Task: estimate the r2SCAN+rVV10 result for SrLa3Bi4 [P2/c].
Answer: ΔHf -1.18 eV atom⁻¹